Computed values

With DFT-r2SCAN, we obtain for tetragonal SrCr$_3$Ga$_5$ (P4/nmm, No. 129) (remark: the magnetic order is undecided) a total magnetic moment per atom of 0.52 μ_B/atom.
With r2SCAN+rVV10, we obtain for orthorhombic Li$_5$BiO (Pnma, No. 62) a total magnetic moment per atom of 0.00 μ_B/atom.
With DFT-r2SCAN, we obtain for Ca4ScV3O12 (Ia-3) a total magnetic moment per atom of 0.10 μ_B/atom.
With DFT-r2SCAN, we obtain for monoclinic TiVPd$_2$Si$_2$ (P2$_1$/m, No. 11) a total magnetic moment per atom of 0.00 μ_B/atom.
Calculations on orthorhombic RhNbO$_4$ (P2$_1$2$_1$2, No. 18) with DFT-r2SCAN yield a total magnetic moment per atom of 0.00 μ_B/atom.
With DFT-r2SCAN, we obtain for Cu4TaO4 (P21/c) a total magnetic moment per atom of 0.00 μ_B/atom.
With DFT-r2SCAN, we obtain for hexagonal Ge$_3$MoN$_3$ (P-62m, No. 189) a total magnetic moment per atom of 0.00 μ_B/atom.
Calculations on rhombohedral TiTa$_2$Si$_2$N$_6$ (R-3m, No. 166) with DFT-r2SCAN yield a total magnetic moment per atom of 0.00 μ_B/atom.
Calculations on triclinic Ag2ScRuO5 (P1) with DFT-r2SCAN yield a total magnetic moment per atom of 0.00 μ_B/atom.
Calculations on trigonal W$_2$NiCu (P-3, No. 147) with DFT-r2SCAN (remark: the magnetic order is undecided) yield a total magnetic moment per atom of 0.00 μ_B/atom.
Calculations on monoclinic Ba$_3$RuP$_3$ (C2/m, No. 12) with DFT-r2SCAN (remark: the magnetic order is undecided) yield a total magnetic moment per atom of 0.00 μ_B/atom.
Calculations on orthorhombic SrNbN$_2$ (Pmmn, No. 59) with DFT-r2SCAN yield a total magnetic moment per atom of 0.00 μ_B/atom.
Calculations on rhombohedral ScHfCr$_3$As$_5$ (R3m, No. 160) with DFT-r2SCAN (remark: the magnetic order is undecided) yield a total magnetic moment per atom of 0.32 μ_B/atom.
Calculations on CoAl2Si (Pna21) with DFT-r2SCAN yield a total magnetic moment per atom of 0.00 μ_B/atom.
Calculations on rhombohedral UNb$_3$ (R-3m, No. 166) with DFT-r2SCAN yield a total magnetic moment per atom of 0.12 μ_B/atom.
With r2SCAN+U, we obtain for monoclinic Li$_6$FeCr(CO$_3$)$_2$(PO$_4$)$_2$ (Pm, No. 6) a total magnetic moment per atom of 0.00 μ_B/atom.
With DFT-r2SCAN, we obtain for RbBaNbO4 (Pnma) a total magnetic moment per atom of 0.00 μ_B/atom.
Calculations on orthorhombic PtAl$_4$Ge$_5$ (Pmma, No. 51) with DFT-r2SCAN yield a total magnetic moment per atom of 0.00 μ_B/atom.
With r2SCAN+rVV10, we obtain for monoclinic CoFeSe$_3$ (C2/m, No. 12) a total magnetic moment per atom of 0.00 μ_B/atom.
Calculations on trigonal In$_2$CrTe$_4$ (P-3m1, No. 164) with r2SCAN+rVV10 (remark: the magnetic order is undecided) yield a total magnetic moment per atom of 0.00 μ_B/atom.
Calculations on triclinic Zr$_3$Se$_5$ (P-1, No. 2) with r2SCAN+rVV10 yield a total magnetic moment per atom of 0.00 μ_B/atom.
Calculations on rhombohedral Cu$_3$Co$_4$O$_7$ (R3m, No. 160) with DFT-HSE06 yield a total magnetic moment per atom of 0.00 μ_B/atom.
With r2SCAN+rVV10, we obtain for tetragonal Mg$_5$P$_2$Te$_2$ (P-4m2, No. 115) a total magnetic moment per atom of 0.00 μ_B/atom.
Calculations on hexagonal Pt$_2$GaB$_2$ (P6$_3$/mmc, No. 194) with DFT-r2SCAN yield a total magnetic moment per atom of 0.00 μ_B/atom.
With DFT-r2SCAN, we obtain for orthorhombic CaV$_4$CoInSi (Cmcm, No. 63) a total magnetic moment per atom of 0.04 μ_B/atom.
Calculations on monoclinic Ga$_2$TeF$_4$ (P2$_1$/c, No. 14) with DFT-r2SCAN yield a total magnetic moment per atom of 0.00 μ_B/atom.
Calculations on alpha-cristobalite SiO$_2$ with DFT-r2SCAN yield a total magnetic moment per atom of 0.00 μ_B/atom.
Calculations on triclinic Ca$_4$TiO$_5$ (P1, No. 1) with r2SCAN+U yield a total magnetic moment per atom of 0.03 μ_B/atom.
Calculations on CdAl2GeP4 (I-4) with DFT-r2SCAN yield a total magnetic moment per atom of 0.00 μ_B/atom.
Calculations on tetragonal Nb$_4$Fe$_4$Ge$_3$Si$_4$ (I4/mmm, No. 139) with DFT-r2SCAN yield a total magnetic moment per atom of 0.00 μ_B/atom.
With DFT-r2SCAN, we obtain for GaGe14Bi (F-43m) a total magnetic moment per atom of 0.00 μ_B/atom.
Calculations on tetragonal CuMgNiCoSe$_4$ (P4/nmm, No. 129) with r2SCAN+rVV10 yield a total magnetic moment per atom of 0.00 μ_B/atom.